Calculated properties

an extra S atom in amorphous TiSi, mean over cells, without zero-point energy; RPBE on rescaled r²SCAN geometries (remark: not checked against measurements; one hop may have a higher saddle; an unconverged hop may be higher; for H in metallic glasses such barriers are mostly above the measured ones; a learned potential made the glass); activation energy of permeation (per atom, from triplet S2 gas) 0.75 eV
TiSi<sub>2</sub> (titanium disilicide) (Fddd), niobium atoms randomly occupying titanium lattice sites, Ti-site fraction 36%, overall site fraction 11.9/100; DFT (PBEsol); typical distance from Nb to the nearest Nb 3.21 Å; typical distance from Nb to the nearest Ti 3.19 Å; typical distance from Nb to the nearest Si 2.57 Å; typical distance from Ti to the nearest Ti 3.19 Å; typical distance from Ti to the nearest Si 2.54 Å; typical distance from Si to the nearest Si 2.51 Å
elemental silicon-I, defect pair of interstitial chlorine and substitutional arsenic (Cl<sub>i</sub>–As<sub>Si</sub>), spin state with total moment 0 μB for defect charge +2 and 1 μB for defect charge +1; DD-r²SCAN (remark: one charge is never the lowest (negative U); the pair isn't bound at some charges; such values missed their lab check); vertical emission energy if radiative (electron capture at charge +2) 0.44 eV; vertical photoionization energy (electron release from charge +1) 0.87 eV; vertical emission energy if radiative (hole capture at charge +1) 0.28 eV; vertical photoionization energy (hole release from charge +2) 0.71 eV
monoclinic zirconium(IV) oxide, defect pair of carbon on the oxygen site and aluminum on the zirconium site (C<sub>O</sub>–Al<sub>Zr</sub>), lowest-energy configuration for each charge state; DD-r²SCAN (remark: not checked against measurements); relaxation volume (charge +1, Fermi level at the valence band top) -0.9 Å³; relaxation volume (charge +1, Fermi level at the conduction band bottom) -0.6 Å³; slope of the formation energy with tensile biaxial strain in the (001) plane (charge +1, Fermi level at the valence band top) -84 meV/%; slope of the formation energy with tensile strain under uniaxial stress along [100] (charge +1, Fermi level at the valence band top) -76 meV/%
PtAl2 (Fm-3m), Nb migration by the vacancy mechanism, on Al's site, paired with a vacancy of Al; DFT (r2SCAN) (remark: this method missed its lab check); activation energy of diffusion at a fixed vacancy concentration 1.11 eV
amorphous indium zinc oxide with an atomic In:Zn ratio of 2:1, O atom (neighbours Zn at 1.88 Å (which has 4 O), In at 2.09 Å (5 O), In at 2.13 Å (6 O); 3.49 Å from the defect) at an O vacancy (charge +2; the missing O was bonded to 3 In; nearest metals In at 2.1 Å, In at 2.5 Å, In at 2.8 Å, Zn at 3.0 Å and Zn at 3.3 Å); DFT (r2SCAN) (remark: such values missed their lab check; a learned potential made the glass; includes a lasting rearrangement of the glass); quadrupole coupling C_Q of ¹⁷O 5.18 MHz; field-gradient asymmetry η 0.37
beta-Si3N4 (P63/m), B on Si's site next to a vacancy of N, on the N site with 3 Si neighbours at a mean 1.73 Å, net spin 0 μB at charge +2 and 1 μB at charge +1; DFT (r2SCAN) (remark: one charge is never the lowest (negative U); such values missed their lab check); emission width at 0 K (electron capture at charge +2) 0.62 eV
amorphous Ga-Zn oxide (Ga:Zn = 1:2), O atom (neighbours Ga at 1.80 Å (which has 4 O), Ga at 1.89 Å (4 O), Zn at 1.98 Å (4 O)), defect-free, quenched sample 3, 1 eV broadening, energy scale calibrated to ZnO's measured peak; r²SCAN with half a core hole (remark: not checked against measurements; a learned potential made the glass); peak cross-section of the O K-edge absorption (1st of 2 peaks) 1.51 Mb; peak cross-section of the O K-edge absorption (2nd of 2 peaks) 0.49 Mb